First-principles data

crystal & case & theory & remark & result \\
\hline
missing oxygen atom in amorphous Ga-Zn oxide with an Ga-to-Zn atomic ratio of 1:1 & model 2 (162 atoms/cell) & r2SCAN + transition-state theory & a learned potential made the glass; not checked against measurements; corrected for the glass's own relaxation & common logarithm of the defect's effective diffusion coefficient in cm² s⁻¹, 100 °C, EF = EC, trapping at charge 0 included -24.5; common logarithm of the defect's effective diffusion coefficient in cm² s⁻¹, 200 °C, EF = EC, trapping at charge 0 included -19.7; common logarithm of the defect's effective diffusion coefficient in cm² s⁻¹, 300 °C, EF = EC, trapping at charge 0 included -16.7; common logarithm of the defect's effective diffusion coefficient in cm² s⁻¹, 400 °C, EF = EC, trapping at charge 0 included -14.6 \\
oxygen vacancy in 1:4:1 amorphous In-Ga-Zn oxide (In:Ga:Zn cation ratio) & model 2 (174 atoms/cell) & DD-PBE0 + transition-state theory with r2SCAN prefactors & a learned potential made the glass; not checked against measurements & log10 D (cm²/s) at 100 °C, q = +2 -18.4; log10 D (cm²/s) at 200 °C, q = +2 -14.9; log10 D (cm²/s) at 300 °C, q = +2 -12.7; log10 D (cm²/s) at 400 °C, q = +2 -11.2 \\
H at an interstitial site in amorphous In-Ga-Zn oxide (In:Ga:Zn = 1:3:2 at. ratio) & model 7 (168 atoms/cell) & r2SCAN + transition-state theory & a learned potential made the glass; the activation energy is too high, to judge by measurements & common logarithm of the defect's effective diffusion coefficient in cm² s⁻¹, 100 °C, EF = EC, trapping at charge -1 included -16.0; common logarithm of the defect's effective diffusion coefficient in cm² s⁻¹, 200 °C, EF = EC, trapping at charge -1 included -13.0; common logarithm of the defect's effective diffusion coefficient in cm² s⁻¹, 300 °C, EF = EC, trapping at charge -1 included -11.0; common logarithm of the defect's effective diffusion coefficient in cm² s⁻¹, 400 °C, EF = EC, trapping at charge -1 included -9.7 \\
an O vacancy in amorphous InGaZnO4 & 168-atom sample no. 7 & HISS + transition-state theory with r2SCAN prefactors & a learned potential made the glass; not checked against measurements; corrected for the glass's own relaxation & common logarithm of the defect's effective diffusion coefficient in cm² s⁻¹, 100 °C, EF = EC, trapping at charge 0 included -25.0; common logarithm of the defect's effective diffusion coefficient in cm² s⁻¹, 200 °C, EF = EC, trapping at charge 0 included -19.9; common logarithm of the defect's effective diffusion coefficient in cm² s⁻¹, 300 °C, EF = EC, trapping at charge 0 included -16.6; common logarithm of the defect's effective diffusion coefficient in cm² s⁻¹, 400 °C, EF = EC, trapping at charge 0 included -14.2 \\
oxygen vacancy in 2:3:1 amorphous In-Ga-Zn oxide (In:Ga:Zn cation ratio) & model 4 (174 atoms/cell) & HISS + transition-state theory with r2SCAN prefactors & a learned potential made the glass; not checked against measurements; the highest saddle's energy is only estimated; corrected for the glass's own relaxation & log10 D (cm²/s) at 100 °C, q = +2 -17.8; log10 D (cm²/s) at 200 °C, q = +2 -14.1; log10 D (cm²/s) at 300 °C, q = +2 -11.7; log10 D (cm²/s) at 400 °C, q = +2 -10.0 \\
missing oxygen atom in amorphous Ga-Zn oxide with an Ga-to-Zn atomic ratio of 5:1 & model 6 (174 atoms/cell) & HSE06 (relaxed in HSE06) + transition-state theory with r2SCAN prefactors & a learned potential made the glass; not checked against measurements & log10 D (cm²/s) at 100 °C, q = +2 -26.4; log10 D (cm²/s) at 200 °C, q = +2 -20.8; log10 D (cm²/s) at 300 °C, q = +2 -17.2; log10 D (cm²/s) at 400 °C, q = +2 -14.6 \\
interstitial H in amorphous In-Ga-O with an In/Ga atomic ratio of 1/1 & model 4 (180 atoms/cell) & HISS + transition-state theory with r2SCAN prefactors & a learned potential made the glass; the activation energy is too high, to judge by measurements & log10 D (cm²/s) at 100 °C, q = +1 -20.8; log10 D (cm²/s) at 200 °C, q = +1 -16.5; log10 D (cm²/s) at 300 °C, q = +1 -13.8; log10 D (cm²/s) at 400 °C, q = +1 -11.9 \\
interstitial H in amorphous In-Zn oxide (In:Zn = 1:5) & 150-atom sample no. 1 & HSE06 (relaxed in HSE06) + transition-state theory with r2SCAN prefactors & a learned potential made the glass; the activation energy is too high, to judge by measurements & log10 D (cm²/s) at 100 °C, q = +1 -17.9; log10 D (cm²/s) at 200 °C, q = +1 -14.3; log10 D (cm²/s) at 300 °C, q = +1 -11.9; log10 D (cm²/s) at 400 °C, q = +1 -10.3 \\
H at an interstitial site in amorphous In-Ga-Zn oxide (In:Ga:Zn = 2:1:3 at. ratio) & average of all samples & HSE06 + transition-state theory with r2SCAN prefactors & a learned potential made the glass; the activation energy is too high, to judge by measurements & common logarithm of the defect's effective diffusion coefficient in cm² s⁻¹, 100 °C, EF = EC, trapping at charge -1 included -18.8; common logarithm of the defect's effective diffusion coefficient in cm² s⁻¹, 200 °C, EF = EC, trapping at charge -1 included -15.1; common logarithm of the defect's effective diffusion coefficient in cm² s⁻¹, 300 °C, EF = EC, trapping at charge -1 included -12.7; common logarithm of the defect's effective diffusion coefficient in cm² s⁻¹, 400 °C, EF = EC, trapping at charge -1 included -11.0 \\
interstitial H in amorphous In-Ga-O with an In/Ga atomic ratio of 3/1 & model 2 (180 atoms/cell) & r2SCAN + transition-state theory & a learned potential made the glass; the activation energy is too high, to judge by measurements & log10 D (cm²/s) at 100 °C, q = +1 -19.1; log10 D (cm²/s) at 200 °C, q = +1 -15.7; log10 D (cm²/s) at 300 °C, q = +1 -13.5; log10 D (cm²/s) at 400 °C, q = +1 -12.0 \\
H at an interstitial site in amorphous In-Ga-Zn oxide (In:Ga:Zn = 4:2:3 at. ratio) & average of all samples & HISS + transition-state theory with r2SCAN prefactors & a learned potential made the glass; the activation energy is too high, to judge by measurements & log10 D (cm²/s) at 100 °C, q = +1 -21.0; log10 D (cm²/s) at 200 °C, q = +1 -16.7; log10 D (cm²/s) at 300 °C, q = +1 -13.9; log10 D (cm²/s) at 400 °C, q = +1 -11.9 \\
an O vacancy in amorphous In-Ga-Zn oxide (In:Ga:Zn = 2:1:1) & 171-atom sample no. 5 & HSE06 (relaxed in HSE06) + transition-state theory with r2SCAN prefactors & a learned potential made the glass; not checked against measurements & common logarithm of the defect's effective diffusion coefficient in cm² s⁻¹, 100 °C, EF = EC, trapping at charge 0 included -23.5; common logarithm of the defect's effective diffusion coefficient in cm² s⁻¹, 200 °C, EF = EC, trapping at charge 0 included -18.8; common logarithm of the defect's effective diffusion coefficient in cm² s⁻¹, 300 °C, EF = EC, trapping at charge 0 included -15.7; common logarithm of the defect's effective diffusion coefficient in cm² s⁻¹, 400 °C, EF = EC, trapping at charge 0 included -13.4 \\